Relaxed structures from a DFT study of Al substituting for Ti at the Σ3 (112)[1-10] symmetric tilt grain boundary in rock-salt TiN

They can include metastable forms and reference structures, such as a clean host or a free molecule. Learned potentials proposed many of the starting structures, and made any amorphous part.

A slab (1 Al, 120 N and 119 Ti atoms), relaxed in r2SCAN with the first 40 atoms held:
240
Lattice="5.9852 7.3304 0 -5.9852 7.3304 0 0 0 39.68" pbc="T T F"
N 0.75 2.449 18.361
N -2.242 9.779 18.361
N 0.75 9.779 18.361
N 3.743 9.779 18.361
Ti -2.242 6.079 18.452
Ti 0.75 6.079 18.452
Ti 3.743 6.079 18.452
Ti 0.75 13.409 18.452
Ti -0.746 1.208 19.021
Ti -3.738 8.538 19.021
Ti -0.746 8.538 19.021
Ti 2.247 8.538 19.021
N -3.738 4.833 19.073
N -0.746 4.833 19.073
N 2.247 4.832 19.073
N -0.746 12.163 19.073
Ti -2.242 3.813 20.274
Ti 0.75 3.812 20.274
N -5.235 7.529 20.27
N -2.242 7.529 20.27
N 0.75 7.529 20.27
N 3.743 7.529 20.27
Ti -2.242 11.143 20.274
Ti 0.75 11.143 20.274
Ti -0.746 1.197 21.525
N -3.738 4.823 21.477
N -0.746 4.823 21.477
N 2.247 4.823 21.477
Ti -3.738 8.526 21.525
Ti -0.746 8.527 21.525
Ti 2.247 8.527 21.525
N -0.746 12.153 21.477
Ti -2.242 6.064 22.105
Ti 0.75 6.064 22.105
Ti 3.743 6.064 22.105
Ti 0.75 13.394 22.105
N 0.75 2.441 22.181
N -2.242 9.771 22.181
N 0.75 9.771 22.181
N 3.743 9.771 22.181
N -2.244 4.156 6.116
N 3.741 4.725 6.51
N 0.74 4.767 6.523
N 0.756 12.097 6.523
Ti -0.817 3.7 7.118
Ti 2.219 3.723 7.146
Ti 2.313 11.03 7.118
Ti -0.723 11.053 7.146
N 0.755 2.344 7.965
Ti 0.727 5.892 8.026
Ti 3.741 5.965 7.977
N -2.244 9.678 7.989
N 0.741 9.674 7.965
Ti 0.769 13.222 8.026
N 3.741 9.689 8.063
Ti -0.728 1.26 8.812
N -3.769 4.82 8.836
N -0.719 4.819 8.836
N 2.239 4.845 8.828
Ti 2.224 8.59 8.812
N -0.743 12.175 8.828
Ti -3.7 8.606 8.915
Ti -0.79 8.606 8.915
N -5.213 7.295 9.648
N 0.724 7.295 9.649
Ti -2.245 3.667 9.725
N 3.741 7.287 9.674
N -2.245 7.35 9.688
Ti -2.245 10.999 9.739
Ti 0.759 3.61 9.768
Ti 0.737 10.94 9.768
N -0.75 2.373 10.539
Ti -3.686 6.097 10.496
Ti -0.804 6.097 10.494
Ti 2.221 6.087 10.548
N 2.247 9.703 10.539
Ti -0.726 13.417 10.548
N -3.73 9.714 10.564
N -0.759 9.714 10.564
Ti 0.74 1.144 11.396
N -2.244 4.854 11.422
N 0.742 4.857 11.428
N 3.742 4.857 11.437
Ti 0.758 8.473 11.396
Ti 3.741 8.491 11.387
N 0.755 12.188 11.428
Ti -2.244 8.524 11.472
Ti -0.744 3.624 12.281
Ti 2.242 3.602 12.296
N -3.737 7.284 12.284
N -0.75 7.284 12.283
N 2.245 7.283 12.287
N 5.237 7.283 12.287
Ti -0.744 10.933 12.296
Ti 2.241 10.955 12.281
N 0.744 2.396 13.145
Ti -2.244 6.043 13.141
Ti 0.739 6.051 13.142
Ti 3.739 6.058 13.143
N 0.754 9.726 13.145
N 3.742 9.728 13.137
Ti 0.757 13.381 13.143
N -2.244 9.736 13.172
Ti -0.743 1.187 14.018
N -3.739 4.848 14.02
N -0.748 4.847 14.02
N 2.244 4.847 14.02
Ti -3.739 8.517 14.022
Ti -0.747 8.517 14.023
Ti 2.243 8.519 14.016
N -0.746 12.178 14.02
Ti -2.243 3.62 14.857
Ti 0.744 3.63 14.867
N -5.235 7.276 14.865
N -2.243 7.279 14.865
N 0.749 7.277 14.864
N 3.743 7.28 14.862
Ti -2.242 10.951 14.856
Ti 0.757 10.959 14.868
N -0.747 2.405 15.722
N -3.741 9.737 15.726
N -0.744 9.737 15.726
N 2.246 9.735 15.722
Ti -3.738 6.087 15.78
Ti -0.747 6.086 15.781
Ti 2.247 6.086 15.782
Ti -0.747 13.416 15.781
Ti 0.748 1.177 16.57
N -2.243 4.862 16.619
N 0.75 4.863 16.622
N 3.743 4.86 16.619
Ti -2.241 8.507 16.579
Ti 0.753 8.507 16.569
Ti 3.742 8.507 16.564
N 0.75 12.193 16.622
Ti -0.747 3.624 17.487
Ti 2.246 3.624 17.489
N -3.74 7.269 17.475
N -0.746 7.268 17.475
N 2.247 7.269 17.476
N 5.237 7.269 17.476
Ti -0.745 10.955 17.488
Ti 2.248 10.955 17.487
Ti -0.746 3.61 23.061
Ti 2.247 3.609 23.062
N -3.739 7.261 23.071
N -0.746 7.261 23.071
N 2.247 7.261 23.07
N 5.238 7.261 23.07
Ti -0.745 10.939 23.062
Ti 2.247 10.94 23.061
N -2.242 4.853 23.927
N 0.751 4.854 23.926
N 3.743 4.854 23.927
N 0.75 12.184 23.926
Ti 0.75 1.171 23.974
Ti -2.243 8.503 23.976
Ti 0.751 8.502 23.974
Ti 3.744 8.499 23.975
N -0.745 2.396 24.827
Ti -3.738 6.078 24.762
Ti -0.746 6.078 24.763
Ti 2.247 6.083 24.765
N -3.739 9.727 24.825
N -0.746 9.727 24.825
N 2.245 9.726 24.827
Ti -0.746 13.412 24.765
Ti -2.243 3.62 25.684
Ti 0.756 3.625 25.683
N -5.236 7.27 25.681
N -2.243 7.271 25.681
N 0.75 7.27 25.682
N 3.743 7.269 25.686
Ti -2.242 10.957 25.686
Ti 0.744 10.957 25.684
Ti -0.749 1.169 26.535
N -3.741 4.838 26.522
N -0.745 4.838 26.522
N 2.246 4.837 26.531
Ti -3.743 8.503 26.526
Ti -0.742 8.503 26.526
Ti 2.247 8.499 26.535
N -0.747 12.167 26.531
N 0.75 2.393 27.403
Ti -2.244 6.041 27.382
Ti 0.752 6.042 27.389
Ti 3.742 6.035 27.385
N -2.244 9.726 27.401
N 0.748 9.723 27.403
N 3.742 9.724 27.404
Ti 0.746 13.372 27.389
N -3.745 7.29 28.235
N -0.742 7.29 28.235
Ti -0.742 3.593 28.272
Ti 2.247 3.591 28.303
N 2.251 7.289 28.252
N 5.234 7.289 28.252
Ti -0.748 10.921 28.302
Ti 2.24 10.922 28.272
Ti 0.748 1.194 29.148
N -2.243 4.809 29.119
N 0.75 4.814 29.138
N 3.742 4.824 29.149
Ti -2.244 8.508 29.12
Ti 0.75 8.524 29.149
Ti 3.741 8.526 29.141
N 0.748 12.144 29.138
Ti -3.746 6.069 29.928
Ti -0.741 6.069 29.928
N -0.742 2.405 30.014
Ti 2.236 6.074 29.959
N -3.725 9.747 30.029
N -0.762 9.747 30.029
N 2.241 9.735 30.014
Ti -0.739 13.403 29.958
Ti -2.244 3.658 30.828
N -2.244 7.28 30.802
Ti 0.731 3.697 30.868
N -5.242 7.289 30.851
N 0.755 7.289 30.851
N 3.742 7.301 30.868
Ti 0.767 11.027 30.869
Ti -2.244 11.059 30.889
Ti -3.734 8.437 31.624
Ti -0.753 8.437 31.624
Ti -0.738 1.087 31.717
N -3.749 4.781 31.731
N -0.738 4.782 31.731
N 2.247 4.81 31.732
Ti 2.235 8.417 31.717
N -0.749 12.141 31.732
Ti -2.244 6.051 32.376
Ti 0.708 6.188 32.528
Ti 3.741 6.189 32.55
Ti 0.788 13.518 32.528
N 2.225 7.191 33.192
N 5.258 7.191 33.192
N -3.656 7.166 33.309
N -0.832 7.165 33.309
Al -2.244 8.251 33.943

A slab (120 N and 120 Ti atoms), relaxed in r2SCAN with the first 40 atoms held:
240
Lattice="5.9852 7.3304 0 -5.9852 7.3304 0 0 0 39.68" pbc="T T F"
N 0.75 2.449 18.361
N -2.242 9.779 18.361
N 0.75 9.779 18.361
N 3.743 9.779 18.361
Ti -2.242 6.079 18.452
Ti 0.75 6.079 18.452
Ti 3.743 6.079 18.452
Ti 0.75 13.409 18.452
Ti -0.746 1.208 19.021
Ti -3.738 8.538 19.021
Ti -0.746 8.538 19.021
Ti 2.247 8.538 19.021
N -3.738 4.833 19.073
N -0.746 4.833 19.073
N 2.247 4.832 19.073
N -0.746 12.163 19.073
Ti -2.242 3.813 20.274
Ti 0.75 3.812 20.274
N -5.235 7.529 20.27
N -2.242 7.529 20.27
N 0.75 7.529 20.27
N 3.743 7.529 20.27
Ti -2.242 11.143 20.274
Ti 0.75 11.143 20.274
Ti -0.746 1.197 21.525
N -3.738 4.823 21.477
N -0.746 4.823 21.477
N 2.247 4.823 21.477
Ti -3.738 8.526 21.525
Ti -0.746 8.527 21.525
Ti 2.247 8.527 21.525
N -0.746 12.153 21.477
Ti -2.242 6.064 22.105
Ti 0.75 6.064 22.105
Ti 3.743 6.064 22.105
Ti 0.75 13.394 22.105
N 0.75 2.441 22.181
N -2.242 9.771 22.181
N 0.75 9.771 22.181
N 3.743 9.771 22.181
N -2.243 4.159 6.117
N 3.742 4.726 6.51
N 0.741 4.768 6.523
N 0.757 12.099 6.523
Ti -0.816 3.702 7.118
Ti 2.22 3.724 7.146
Ti 2.315 11.032 7.118
Ti -0.722 11.054 7.146
N 0.756 2.346 7.965
Ti 0.728 5.893 8.026
Ti 3.742 5.966 7.978
N -2.243 9.68 7.989
N 0.742 9.676 7.965
Ti 0.77 13.223 8.026
N 3.742 9.691 8.062
Ti -0.728 1.261 8.812
N -3.768 4.821 8.836
N -0.718 4.821 8.836
N 2.24 4.846 8.828
Ti 2.225 8.592 8.812
N -0.742 12.176 8.828
Ti -3.699 8.607 8.915
Ti -0.789 8.607 8.915
N -5.212 7.297 9.648
N 0.725 7.297 9.649
Ti -2.244 3.668 9.725
N 3.742 7.288 9.674
N -2.244 7.352 9.688
Ti -2.244 11 9.739
Ti 0.76 3.611 9.768
Ti 0.738 10.941 9.768
N -0.749 2.374 10.539
Ti -3.686 6.098 10.495
Ti -0.803 6.098 10.494
Ti 2.222 6.088 10.548
N 2.248 9.704 10.539
Ti -0.725 13.418 10.547
N -3.729 9.715 10.564
N -0.758 9.715 10.564
Ti 0.741 1.145 11.396
N -2.243 4.855 11.422
N 0.743 4.859 11.428
N 3.742 4.859 11.437
Ti 0.759 8.474 11.395
Ti 3.742 8.492 11.387
N 0.755 12.189 11.428
Ti -2.243 8.525 11.472
Ti -0.743 3.625 12.281
Ti 2.243 3.603 12.296
N -3.737 7.285 12.284
N -0.749 7.285 12.283
N 2.246 7.284 12.287
N 5.237 7.284 12.287
Ti -0.744 10.934 12.296
Ti 2.241 10.956 12.281
N 0.745 2.397 13.145
Ti -2.243 6.044 13.141
Ti 0.74 6.052 13.142
Ti 3.74 6.059 13.143
N 0.754 9.727 13.145
N 3.742 9.729 13.137
Ti 0.757 13.382 13.143
N -2.243 9.737 13.172
Ti -0.742 1.188 14.017
N -3.739 4.849 14.02
N -0.748 4.848 14.02
N 2.244 4.848 14.02
Ti -3.739 8.518 14.022
Ti -0.746 8.518 14.023
Ti 2.243 8.52 14.016
N -0.745 12.178 14.019
Ti -2.242 3.621 14.857
Ti 0.744 3.631 14.867
N -5.234 7.277 14.865
N -2.242 7.28 14.865
N 0.75 7.277 14.864
N 3.743 7.281 14.862
Ti -2.241 10.952 14.856
Ti 0.757 10.96 14.868
N -0.746 2.406 15.722
N -3.741 9.738 15.726
N -0.744 9.738 15.726
N 2.247 9.736 15.722
Ti -3.737 6.087 15.78
Ti -0.747 6.087 15.781
Ti 2.248 6.087 15.782
Ti -0.746 13.417 15.781
Ti 0.749 1.177 16.57
N -2.242 4.863 16.619
N 0.75 4.863 16.622
N 3.743 4.861 16.619
Ti -2.241 8.508 16.579
Ti 0.753 8.508 16.569
Ti 3.742 8.508 16.564
N 0.75 12.194 16.622
Ti -0.747 3.625 17.487
Ti 2.246 3.625 17.489
N -3.74 7.269 17.475
N -0.745 7.269 17.475
N 2.248 7.269 17.476
N 5.238 7.27 17.476
Ti -0.745 10.955 17.488
Ti 2.248 10.956 17.487
Ti -0.745 3.611 23.061
Ti 2.247 3.61 23.061
N -3.738 7.262 23.07
N -0.746 7.262 23.071
N 2.248 7.263 23.071
N 5.238 7.262 23.071
Ti -0.745 10.94 23.061
Ti 2.247 10.941 23.061
N -2.242 4.854 23.927
N 0.752 4.855 23.927
N 3.743 4.855 23.929
N 0.749 12.186 23.927
Ti 0.752 1.171 23.976
Ti -2.243 8.504 23.977
Ti 0.75 8.502 23.977
Ti 3.744 8.503 23.978
N -0.745 2.4 24.826
Ti -3.738 6.08 24.761
Ti -0.745 6.08 24.762
Ti 2.247 6.086 24.768
N -3.738 9.731 24.825
N -0.746 9.731 24.825
N 2.245 9.729 24.826
Ti -0.746 13.416 24.767
Ti -2.242 3.625 25.687
Ti 0.755 3.625 25.684
N -5.235 7.274 25.682
N -2.243 7.274 25.682
N 0.75 7.274 25.682
N 3.743 7.271 25.684
Ti -2.242 10.958 25.693
Ti 0.746 10.956 25.684
Ti -0.753 1.172 26.532
N -3.741 4.842 26.522
N -0.745 4.841 26.522
N 2.245 4.841 26.531
Ti -3.746 8.507 26.529
Ti -0.738 8.507 26.528
Ti 2.253 8.502 26.532
N -0.746 12.172 26.531
N 0.753 2.397 27.408
Ti -2.244 6.044 27.383
Ti 0.754 6.045 27.381
Ti 3.742 6.041 27.387
N -2.243 9.728 27.401
N 0.746 9.728 27.408
N 3.742 9.73 27.407
Ti 0.745 13.374 27.381
N -3.747 7.291 28.236
N -0.739 7.291 28.236
Ti -0.736 3.597 28.269
Ti 2.257 3.604 28.304
N 2.248 7.297 28.256
N 5.237 7.297 28.256
Ti -0.758 10.934 28.304
Ti 2.236 10.926 28.269
N -2.243 4.811 29.118
N 0.751 4.819 29.137
Ti -2.243 8.517 29.114
Ti 3.742 8.543 29.15
N 0.748 12.149 29.137
Ti 0.749 1.203 29.153
N 3.742 4.831 29.15
Ti 0.75 8.534 29.154
Ti -3.747 6.076 29.932
Ti -0.74 6.076 29.933
N -0.737 2.409 30.015
Ti 2.249 6.07 29.959
N 2.237 9.74 30.015
N -3.725 9.751 30.032
N -0.761 9.751 30.032
Ti -0.75 13.401 29.959
Ti -2.243 3.656 30.818
N -5.253 7.289 30.844
N -2.243 7.27 30.785
N 0.767 7.289 30.844
Ti 0.727 3.694 30.872
N 3.742 7.315 30.874
Ti 0.77 11.024 30.872
Ti -2.244 11.06 30.913
Ti -3.708 8.427 31.61
Ti -0.779 8.428 31.611
Ti -0.727 1.094 31.721
N -3.751 4.793 31.75
N -0.735 4.793 31.749
N 2.245 4.847 31.74
Ti 2.225 8.425 31.721
N -0.745 12.178 31.739
Ti -2.244 6.01 32.349
Ti 0.735 6.165 32.496
Ti 3.741 6.209 32.549
Ti 0.762 13.495 32.495
N 2.214 7.206 33.205
N 5.27 7.206 33.205
N -3.635 7.217 33.355
N -0.851 7.216 33.355
Ti -2.243 8.262 33.949

A slab (120 N and 120 Ti atoms), relaxed in r2SCAN with the first 40 atoms held:
240
Lattice="5.9852 7.3304 0 -5.9852 7.3304 0 0 0 39.68" pbc="T T F"
N 0.75 2.449 18.361
N -2.242 9.779 18.361
N 0.75 9.779 18.361
N 3.743 9.779 18.361
Ti -2.242 6.079 18.452
Ti 0.75 6.079 18.452
Ti 3.743 6.079 18.452
Ti 0.75 13.409 18.452
Ti -0.746 1.208 19.021
Ti -3.738 8.538 19.021
Ti -0.746 8.538 19.021
Ti 2.247 8.538 19.021
N -3.738 4.833 19.073
N -0.746 4.833 19.073
N 2.247 4.832 19.073
N -0.746 12.163 19.073
Ti -2.242 3.813 20.274
Ti 0.75 3.812 20.274
N -5.235 7.529 20.27
N -2.242 7.529 20.27
N 0.75 7.529 20.27
N 3.743 7.529 20.27
Ti -2.242 11.143 20.274
Ti 0.75 11.143 20.274
Ti -0.746 1.197 21.525
N -3.738 4.823 21.477
N -0.746 4.823 21.477
N 2.247 4.823 21.477
Ti -3.738 8.526 21.525
Ti -0.746 8.527 21.525
Ti 2.247 8.527 21.525
N -0.746 12.153 21.477
Ti -2.242 6.064 22.105
Ti 0.75 6.064 22.105
Ti 3.743 6.064 22.105
Ti 0.75 13.394 22.105
N 0.75 2.441 22.181
N -2.242 9.771 22.181
N 0.75 9.771 22.181
N 3.743 9.771 22.181
N -2.244 4.748 6.506
N 0.748 4.748 6.505
N 3.741 4.748 6.506
N 0.748 12.079 6.505
Ti -0.748 3.739 7.164
Ti 2.245 3.739 7.164
Ti -0.748 11.069 7.164
Ti 2.244 11.069 7.164
N 0.749 2.36 7.962
Ti -2.244 5.984 7.979
Ti 0.749 5.984 7.98
Ti 3.741 5.984 7.98
N -2.244 9.69 7.962
N 0.749 9.69 7.962
N 3.741 9.69 7.962
Ti 0.749 13.315 7.98
Ti -0.748 1.243 8.804
N -3.74 4.858 8.835
N -0.748 4.858 8.835
N 2.245 4.858 8.836
Ti -3.741 8.573 8.804
Ti -0.748 8.573 8.804
Ti 2.244 8.573 8.804
N -0.748 12.188 8.836
N -5.236 7.305 9.666
N -2.244 7.305 9.666
N 0.749 7.305 9.666
N 3.741 7.305 9.667
Ti -2.244 3.632 9.751
Ti 0.748 3.631 9.751
Ti -2.244 10.962 9.751
Ti 0.748 10.962 9.751
N -0.747 2.373 10.541
Ti -3.741 6.088 10.546
Ti -0.748 6.088 10.546
Ti 2.244 6.088 10.546
N -3.74 9.703 10.541
N -0.747 9.703 10.541
N 2.245 9.703 10.541
Ti -0.748 13.419 10.546
Ti 0.749 1.161 11.395
N -2.244 4.854 11.435
N 0.749 4.854 11.435
N 3.742 4.854 11.435
Ti -2.244 8.491 11.395
Ti 0.749 8.491 11.395
Ti 3.741 8.491 11.395
N 0.749 12.184 11.435
Ti -0.748 3.614 12.298
Ti 2.245 3.614 12.298
N -3.74 7.286 12.283
N -0.748 7.285 12.283
N 2.245 7.285 12.283
N 5.238 7.285 12.283
Ti -0.748 10.944 12.298
Ti 2.245 10.944 12.298
N 0.749 2.394 13.141
N -2.243 9.725 13.141
N 0.749 9.725 13.141
N 3.742 9.725 13.141
Ti -2.244 6.051 13.15
Ti 0.749 6.051 13.15
Ti 3.741 6.051 13.15
Ti 0.749 13.381 13.15
Ti -0.746 1.189 14.017
N -3.74 4.848 14.022
N -0.747 4.848 14.022
N 2.246 4.848 14.022
Ti -3.739 8.52 14.017
Ti -0.746 8.52 14.017
Ti 2.247 8.52 14.017
N -0.747 12.179 14.022
Ti -2.242 3.621 14.861
Ti 0.75 3.621 14.861
N -5.235 7.28 14.865
N -2.243 7.28 14.865
N 0.75 7.279 14.865
N 3.743 7.28 14.865
Ti -2.242 10.952 14.861
Ti 0.75 10.952 14.861
N -0.746 2.405 15.724
N -3.739 9.735 15.724
N -0.746 9.735 15.724
N 2.246 9.735 15.724
Ti -3.739 6.082 15.78
Ti -0.746 6.082 15.78
Ti 2.247 6.082 15.78
Ti -0.746 13.412 15.78
Ti 0.751 1.176 16.569
N -2.243 4.862 16.621
N 0.75 4.861 16.621
N 3.743 4.862 16.621
Ti -2.242 8.506 16.569
Ti 0.751 8.507 16.569
Ti 3.743 8.507 16.569
N 0.75 12.192 16.621
Ti -0.746 3.625 17.488
Ti 2.247 3.625 17.488
N -3.739 7.269 17.475
N -0.746 7.269 17.475
N 2.246 7.268 17.475
N 5.239 7.269 17.475
Ti -0.746 10.956 17.487
Ti 2.247 10.956 17.488
Ti -0.746 3.61 23.061
Ti 2.247 3.61 23.06
N -3.739 7.261 23.071
N -0.746 7.261 23.071
N 2.247 7.261 23.071
N 5.239 7.261 23.071
Ti -0.745 10.94 23.061
Ti 2.247 10.94 23.061
N -2.242 4.852 23.927
N 0.75 4.852 23.927
N 3.743 4.852 23.927
N 0.75 12.182 23.927
Ti 0.751 1.172 23.974
Ti -2.242 8.502 23.974
Ti 0.751 8.502 23.974
Ti 3.743 8.502 23.974
N -0.746 2.395 24.826
Ti -3.738 6.08 24.763
Ti -0.745 6.08 24.763
Ti 2.247 6.08 24.763
N -3.739 9.725 24.826
N -0.746 9.725 24.826
N 2.247 9.725 24.826
Ti -0.745 13.41 24.763
Ti -2.242 3.621 25.684
Ti 0.75 3.621 25.684
N -5.235 7.269 25.681
N -2.242 7.269 25.681
N 0.75 7.269 25.681
N 3.743 7.269 25.681
Ti -2.243 10.951 25.684
Ti 0.75 10.951 25.684
Ti -0.747 1.165 26.534
N -3.739 4.838 26.525
N -0.747 4.838 26.525
N 2.246 4.837 26.525
Ti -3.739 8.496 26.534
Ti -0.747 8.496 26.534
Ti 2.246 8.496 26.534
N -0.747 12.168 26.525
N 0.749 2.394 27.403
Ti -2.243 6.04 27.387
Ti 0.75 6.04 27.387
Ti 3.742 6.04 27.387
N -2.243 9.724 27.403
N 0.749 9.724 27.403
N 3.742 9.724 27.403
Ti 0.75 13.371 27.387
N -3.739 7.289 28.249
N -0.747 7.289 28.249
N 2.246 7.289 28.249
N 5.239 7.289 28.249
Ti -0.747 3.597 28.288
Ti 2.246 3.597 28.288
Ti -0.747 10.927 28.288
Ti 2.246 10.927 28.288
Ti 0.748 1.195 29.134
N -2.243 4.81 29.137
N 0.749 4.81 29.137
N 3.742 4.81 29.137
Ti -2.244 8.525 29.134
Ti 0.748 8.525 29.134
Ti 3.741 8.525 29.134
N 0.749 12.14 29.137
Ti -3.74 6.062 29.932
Ti -0.747 6.062 29.932
Ti 2.245 6.062 29.932
Ti -0.747 13.392 29.932
N -0.747 2.405 30.019
N -3.739 9.736 30.019
N -0.747 9.736 30.019
N 2.246 9.736 30.019
N -5.236 7.293 30.848
N -2.243 7.293 30.848
N 0.749 7.293 30.848
N 3.742 7.293 30.848
Ti -2.243 3.68 30.865
Ti 0.749 3.679 30.865
Ti -2.243 11.01 30.865
Ti 0.749 11.01 30.865
Ti -0.747 1.085 31.709
N -3.739 4.79 31.724
N -0.747 4.79 31.724
N 2.246 4.79 31.724
Ti -3.74 8.416 31.709
Ti -0.747 8.416 31.709
Ti 2.245 8.416 31.709
N -0.747 12.12 31.724
Ti -2.244 6.164 32.513
Ti 0.749 6.164 32.513
Ti 3.741 6.164 32.513
Ti 0.749 13.494 32.513
N -3.74 7.179 33.174
N -0.747 7.179 33.174
N 2.245 7.179 33.174
N 5.238 7.179 33.174
